First-principles data

Mo2GaLiO8 [P-1], -3.6% biaxial strain in the (010) plane, other dimensions held / PBEsol / static dielectric constant: 10.7
ZnNaP [P4/nmm], +1.5% uniaxial strain along [001] / PBEsol (remark: doubtful) / static dielectric constant: 17.7
SrAgSF [P4/nmm] / PBEsol (remark: doubtful) / static dielectric constant: 20.3
TiO2 [Pca21], on the lattice of ZrO2 / PBE / static dielectric constant: 65.0; vs experimental value: unstrained TiO2 (phase not stated): static permittivity 100 (same at 1 MHz)